With MACE-MPA-0 (machine-learned potential), we obtain for substitutional Sn on the Ge site (Sn_Ge) in ScGe [C2/c] (1 of 14 replaced) an energy of substitution of 0.7 eV.